compound; symmetry; system; method; remark; electronic DOS in a window of about ±0.4 eV centered on the Fermi energy [states/eV per atom]
rhombohedral Ca2Ga2SrZn2; R-3m; -; PBEsol; doubtful; 0.442
rhombohedral Ca3LaTe8Y3; R-3m; point defect v(Ca)×, 30-atom supercell; PBEsol; -; 0.253
hexagonal GeSiSn2; P63mc; -; HSE06; -; 0.129
Ca2PtPd3Si4; C222; Al substituting for Si (site 3 of 3), 1 in 12; PBEsol; -; 0.440
L12 GeNi3; Pm-3m; -; HISS; -; 0.419
Hf5TaRu6; Immm; neutral Hf-on-Ru antisite (next to 6 Hf, 6 Ru and 2 Ta), 24-atom cell; r2SCAN+SOC; -; 0.425
monoclinic Pt4S4Se3Te; Pm; -; HSEsol; -; 0.093
tetragonal C2NNbTi2; I4mm; point defect v(Ti)× (next to 2 C and 4 N), 30-atom supercell; BEEF-vdW; -; 0.286
orthorhombic InSb2Zr; Amm2; point defect Y(Zr), 1 of 6 replaced; HISS; -; 0.278
BaLaTe2; R-3m; Se substituting for Te, 1 in 14; HSE06; doubtful; 0.383
trigonal P3Pd6Y2; P31m; point defect Y(Pd)× (3-fold site), 33-atom supercell; WC; -; 0.441
orthorhombic AlY6Zn5; Cmmm; -; optPBE-vdW; -; 0.854